crystal & case & functional & remark & result \\
\hline
scission of Mo(C$_{6}$H$_{6}$)$_{2}$* into Mo(C$_{6}$H$_{6}$)* and C$_{6}$H$_{6}$* on Si-terminated MoSi$_{2}$ (112) in its tetragonal form, precovered with 4.8 H atoms per nm² & supercell area of 1.65 nm² & r²SCAN+rVV10//rev-vdW-DF2 & the same calculation in rev-vdW-DF2 missed its lab check on clean surfaces' barriers; the path may rise further; only an estimate, as no saddle converged & activation barrier from the adsorbed reactant 2.02 eV; energy of the transition state relative to the gas-phase reactant 0.80 eV \\
reaction SiH$_{2}$I$_{2}$* → SiHI$_{2}$* + H* on Si-terminated tetragonal WSi$_{2}$(112) precovered with 4.0 N(CH$_{3}$)$_{2}$ per nm² & supercell area of 1.24 nm² & RPBE//rev-vdW-DF2 & the barrier may be too low, as DFT didn't follow the whole path; the reactant is unbound in this method, so this means little & activation barrier from the adsorbed reactant 1.15 eV \\
reaction IrCl(CO)3* → Ir(CO)3* + Cl* on Si-terminated IrSi(011) (axes b < a < c) precovered with 7.6 Cl per nm² & supercell area of 1.57 nm² & RPBE//rev-vdW-DF2 & a bond is so stretched that an adsorbate may be little more than its pieces; the layer rearranges into a higher form than its reference, and a lower one may exist; an adsorbed state may be short-lived; it may split as it lands; the barrier may be far too high, as the path may not begin at the reactant's lowest pose; the reactant is unbound in this method, so this means little & activation barrier from the adsorbed reactant 0.99 eV \\
the reaction RhH(CO)4* → Rh(CO)4* + H* on Rh(111) precovered with 7.9 CO per nm² & 1.01 nm² cell & optB88-vdW//rev-vdW-DF2 & the same calculation in rev-vdW-DF2 missed its lab check on clean surfaces' barriers; a bond is so stretched that an adsorbate may be little more than its pieces; a ligand is bound by another atom than usual; a pose with a barely broken bond is lower; an adsorbed state may be short-lived; only an estimate, as no saddle converged & activation barrier from the adsorbed reactant 0.06 eV \\
the reaction PF2O* → PFO* + F* on Pt(111) & - & rev-vdW-DF2 & this method missed its lab check & activation barrier from the adsorbed reactant 1.62 eV \\
decomposition of adsorbed CHOH to adsorbed CH and adsorbed OH on Hf/N-terminated HfN(100) & - & optB88-vdW//rev-vdW-DF2 & the same calculation in rev-vdW-DF2 missed its lab check & activation barrier from the adsorbed reactant 0.43 eV \\
bond scission AlH(CH$_{3}$)$_{2}$* → Al(CH$_{3}$)$_{2}$* + H* on Al/Ni-terminated NiAl(110) bearing 2.4 coadsorbed dimethylaminopropoxide (dmap) per nm² & 1.64 nm² cell, dmap: 1-dimethylamino-2-propoxide & rev-vdW-DF2 & this method missed its lab check on clean surfaces' barriers; the layer rearranges into a higher form than its reference, and a lower one may exist; an adsorbed state may be short-lived; the layer has a lower arrangement that the search missed; only an estimate, as no saddle converged; the top lies below the separated reactants or products & activation barrier from the adsorbed reactant -0.08 eV \\
reaction Ni(acac)2* → Ni(CH3C(O)CHC(CH2)O)(acac)* + H* on Ni/Si-terminated NiSi(010) (axes b < a < c) & acac: acetylacetonate & RPBE//rev-vdW-DF2 & the barrier may be far too high, as the path may not begin at the reactant's lowest pose; may include a sideways shift of the top layer, which this method favours & activation barrier from the adsorbed reactant 1.03 eV \\
decomposition of adsorbed Co(CO)$_{2}$(NO) to adsorbed Co(CO)$_{2}$ and adsorbed NO on Co/Si-terminated CoSi$_{2}$(110) & - & optB88-vdW//rev-vdW-DF2 & the same calculation in rev-vdW-DF2 missed its lab check & activation barrier from the adsorbed reactant 0.63 eV \\
SiHN(CH$_{3}$)$_{2}$* → N(CH$_{3}$)$_{2}$* + SiH* on the Sc/Si-terminated ScSi(010) surface (lattice parameters c < a < b) & - & r²SCAN+rVV10//rev-vdW-DF2 & the same calculation in rev-vdW-DF2 missed its lab check & activation barrier from the adsorbed reactant 0.37 eV \\
dissociation of adsorbed PH$_{3}$ into adsorbed PH$_{2}$ and H on the Al/Ru-terminated RuAl(110) surface & - & optB88-vdW//rev-vdW-DF2 & the same calculation in rev-vdW-DF2 missed its lab check; the saddle is mainly another motion than the bond's breaking & activation barrier from the adsorbed reactant 0.09 eV; energy of the transition state relative to the gas-phase reactant -1.59 eV \\
fragmentation SiICH$_{3}$(a) → CH$_{3}$(a) + SiI(a) on (210)-oriented HfSi with silicon termination (axis convention b < c < a) & - & r²SCAN+rVV10//rev-vdW-DF2 & the same calculation in rev-vdW-DF2 missed its lab check & activation barrier from the adsorbed reactant 1.50 eV \\
reaction TiCl4* → TiCl3* + Cl* on Al-terminated γ-TiAl(110) precovered with 3.7 CH3CH(CH2)CH3 per nm² & supercell area of 1.37 nm² & optB88-vdW//rev-vdW-DF2 & the same calculation in rev-vdW-DF2 missed its lab check on clean surfaces' barriers; the layer rearranges into a higher form than its reference, and a lower one may exist; the barrier may be too high, as the path starts above the reactants' lowest state; the surface itself rearranges; may include a further rebuilding of the surface & activation barrier from the adsorbed reactant 0.33 eV \\
reaction TaCp(NH)* → Ta(NH)* + (Cp)* on N-terminated ε-TaN(10-11) & - & RPBE//rev-vdW-DF2 & the saddle has no imaginary mode on a rigid slab; a much lower path may exist & activation barrier from the adsorbed reactant 3.07 eV \\
loss of one H atom from adsorbed Ir(CH$_{2}$CHCH$_{2}$)(CO)$_{3}$ to the Ir(111) surface, leaving Ir(CH$_{2}$CCH$_{2}$)(CO)$_{3}$* and H*, at a CH$_{2}$CHCH$_{2}$ precoverage of 3.1 per nm² & supercell area of 1.61 nm² & r²SCAN+rVV10//rev-vdW-DF2 & the same calculation in rev-vdW-DF2 missed its lab check on clean surfaces' barriers; a bond is so stretched that an adsorbate may be little more than its pieces; a ligand is bound by another atom than usual; the barrier may be far too high, as the path may not begin at the reactant's lowest pose & activation barrier from the adsorbed reactant 0.36 eV \\
reaction Ru(C2H5)Cp(CO)2* → Ru(CH3CH)Cp(CO)2* + H* on Ru(10-15) precovered with 11.8 H per nm² & supercell area of 1.69 nm² & rev-vdW-DF2 & this method missed its lab check on clean surfaces' barriers & activation barrier from the adsorbed reactant 0.04 eV; energy of the transition state relative to the gas-phase reactant -2.01 eV \\
reaction Ni(CH2CHCH2)2* → Ni(CH2CHCH2)* + CH2CHCH2* on Ni-terminated δ-Ni2Si(100) (axes b < a < c) precovered with 2.9 N(CH3)2 per nm² & supercell area of 1.05 nm² & RPBE//rev-vdW-DF2 & the layer rearranges into a higher form than its reference, and a lower one may exist; an adsorbed state may be short-lived; DFT didn't follow the whole path; the reactant is unbound in this method, so this means little & activation barrier from the adsorbed reactant 0.19 eV \\
the reaction SiHI3* → SiHI2* + I* on Si/Ti-terminated C54-TiSi2(131) (axes a < b < c) & - & optB88-vdW//rev-vdW-DF2 & the same calculation in rev-vdW-DF2 missed its lab check; it probably has a faster way to split; further bonds break past the saddle & activation barrier from the adsorbed reactant 0.04 eV; energy of the transition state relative to the gas-phase reactant -2.94 eV \\
elementary step Ni(CO)$_{4}$* + * → Ni(CO)$_{3}$* + CO* on Al-terminated Ni$_{2}$Al$_{3}$(10$\bar{1}$1) & - & optB88-vdW//rev-vdW-DF2 & the same calculation in rev-vdW-DF2 missed its lab check & activation barrier from the adsorbed reactant 0.26 eV; energy of the transition state relative to the gas-phase reactant -2.08 eV \\
reaction Pt(CH3)3(Cp)* → Pt(CH3)2(Cp)* + CH3* on Si-terminated PtSi(011) (axes b < a < c) precovered with 17.7 Pt per nm² & supercell area of 1.58 nm² & rev-vdW-DF2 & this method missed its lab check on clean surfaces' barriers; an adsorbed state may be short-lived; the barrier may be far too high, as the path may not begin at the reactant's lowest pose & activation barrier from the adsorbed reactant 0.90 eV \\
surface reaction CH$_{3}$CCH$_{3}$* → CH$_{3}$CCH$_{2}$* + H* over η2-CuAl(001) (Al/Cu termination, b < c < a setting) & - & r²SCAN+rVV10//rev-vdW-DF2 & the same calculation in rev-vdW-DF2 missed its lab check & activation barrier from the adsorbed reactant 1.06 eV \\
*HCOOH → *CHOH + *O on Mo(321) predosed with chlorine to 7.2 atoms nm⁻² & supercell area of 1.11 nm² & rev-vdW-DF2 & this method missed its lab check on clean surfaces' barriers; the layer rearranges into a higher form than its reference, and a lower one may exist & activation barrier from the adsorbed reactant 0.32 eV; reverse activation barrier from the separately adsorbed products 1.30 eV; energy of the transition state less that on the clean surface, both relative to the gas 0.64 eV \\
the reaction HCl* → Cl* + H* on Si-terminated NiSi2(111) precovered with 9.5 Cl per nm² & 1.15 nm² cell & RPBE//rev-vdW-DF2 & the surface itself rearranges; the layer rearranges into a higher form than its reference, and a lower one may exist & activation barrier from the adsorbed reactant 1.94 eV; reverse activation barrier from the separately adsorbed products 1.34 eV; energy of the transition state relative to the gas-phase reactant 1.98 eV; energy of the transition state less that on the clean surface, both relative to the gas 1.54 eV \\
dissociation of adsorbed Si$_{2}$Cl$_{6}$ into 2 adsorbed SiCl$_{3}$ on the Si-terminated NbSi$_{2}$(10$\bar{1}$2) surface precovered with 13.7 Si per nm² & supercell area of 1.53 nm² & RPBE//rev-vdW-DF2 & the layer has a lower arrangement that the search missed; DFT didn't follow the whole path; the reactant is unbound in this method, so this means little & activation barrier from the adsorbed reactant 0.95 eV \\